Calculated properties

formula, space group, method, mixing enthalpy with respect to Fm-3m AlN and Fm-3m AlAs [meV/atom]
Al2AsN, No. 123, r2SCAN, 864.2